First-principles data

When a neutral v_Na center (site 1 of 2) in Na2SrSnI6 [R3] (40-site supercell) is calculated with PBEsol, the total magnetization of the cell is 0.952 μ_B and the largest local magnetic moment (spin contribution) is 0.052 μ_B.
We ran rev-vdW-DF2 on a neutral H_i center in Ge3Si5 [P-4m2] (32-site supercell) (remark: doubtful) and found that its total magnetization of the cell is 0.255 μ_B and its largest local magnetic moment (spin contribution) is 0.037 μ_B.
When a neutral Li_Nb center in Li5NbO5 [C2/c] (44-site supercell) is calculated with MS1, the total magnetization of the cell is 4 μ_B and the largest local magnetic moment (spin contribution) is 0.653 μ_B.
We ran LDA on a P_S center in AgInGeS4 [I-4] (1 of 20 replaced) and found that its total magnetization of the cell is 1 μ_B and its largest local magnetic moment (spin contribution) is 0.711 μ_B.
We ran r²SCAN on a neutral v_F center (site 3 of 3) in sodium aluminum fluoride (Na3AlF6) [P21/c] (40-site supercell) and found that its total magnetization of the cell is 1 μ_B and its largest local magnetic moment (spin contribution) is 0.055 μ_B.
When a neutral v_O center in Sr2TiCrO6 [Fm-3m] (40-site supercell) is calculated with HSE06, the total magnetization of the cell is 10 μ_B.
When a neutral v_Pb center (site 2 of 2) in CsNaPb2Br6 [R3] (40-site supercell) is calculated with r²SCAN (remark: doubtful: the moment doesn't fit the electron count, so bands are partly filled on this k-mesh), the total magnetization of the cell is 0.506 μ_B and the largest local magnetic moment (spin contribution) is 0.060 μ_B.
When a Fe_V center in a sheet of VPdTe4 (1 of 6 replaced) is calculated with r²SCAN (remark: doubtful), the total magnetization of the cell is 7.56 μ_B.